α-cristobalite SiO<sub>2</sub>(101) with 4.9 × 10¹⁴ OCH<sub>3</sub> cm⁻², etch step (*O)3Si(OCH3) + HF(g) → (*O)3SiF + CH3OH(g) (HF replacing OCH3), lateral cell size: 1.63 nm²
functional: RPBE//r2SCAN+rVV10
remark: r2SCAN+rVV10 missed its lab check on barriers
energy barrier from the adsorbed reactants to the transition state: 1.31 eV
ΔE‡ measured from the separated reactants: 1.16 eV
reverse barrier height measured from the adsorbed product state: 1.62 eV